Crystal; Space group; Method; Result
In3Ga2Al2P7; I-4m2; PBEsol; "hole eff. mass (directional harmonic avg.) 0.235 m_e; G_VRH 40.23 GPa; isotropic Young's modulus in the Voigt–Reuss–Hill (VRH) scheme 102.8 GPa; elastic constant C11 139.1 GPa; elastic constant C12 33.07 GPa"
Sr2CdH6; Fm-3m; LDA; "hole eff. mass (directional harmonic avg.) 0.206 m_e; G_VRH 33.59 GPa; isotropic Young's modulus in the Voigt–Reuss–Hill (VRH) scheme 81.97 GPa; elastic constant C11 89.36 GPa; elastic constant C12 28.53 GPa"
Mg2CdHgTe4; I-4; PBEsol; "hole eff. mass (directional harmonic avg.) 0.244 m_e; G_VRH 12.60 GPa; isotropic Young's modulus in the Voigt–Reuss–Hill (VRH) scheme 34.09 GPa; elastic constant C11 48.28 GPa; elastic constant C12 33.26 GPa"
GeCd2Zn3O6; R3; r2SCAN; hole eff. mass (directional harmonic avg.) 0.851 m_e